DFT results

## BaPt4In [F-43m]
r2SCAN results
volume per atom: 19.7 Å³ per atom

## AgAlO2 [Pna2_1, no. 33], [001] axis strained by +4.5%, remaining dimensions unchanged
mBEEF results
strain energy: 14.56 meV per atom
uniaxial stress (+ tensile, − compressive): 8.016 GPa

## Ag2HgSnS2Se2 [Fmm2, no. 42]
optB88-vdW results
formation energy: -0.26 eV/atom

## Rb2I2Br3Cl [R3m, no. 160]
PBEsol results
average ε∞: 3.827
orientationally averaged refractive index in the long-wavelength limit: 1.956
optical anisotropy Δn (ne − no): 0.603

## Cs2VI3F [Immm, no. 71], +3% axial strain in the [010] direction
r2SCAN results
remark: without LO-TO splitting
highest phonon wavenumber at q = 0 (without LO–TO splitting): 280 cm⁻¹

## Na2SiSeO6 [R3, no. 146], +1.5% isotropic strain within the (11-20) plane
PBEsol results
strain energy: 2.913 meV per atom
⟨σ∥⟩ (tension positive): 2.838 GPa

## CuAu2AsTe4 [I-42m, no. 121]
MACE-MPA-0 (machine-learned potential) results
remark: without LO-TO splitting
highest phonon wavenumber at q = 0 (without LO–TO splitting): 150 cm⁻¹

## Sr2CrNbO6 [C2/m, no. 12]
HSE06 results
remark: not the ground state
lowest optical-branch frequency at the BZ center (negative for an imaginary mode): 27.44 cm⁻¹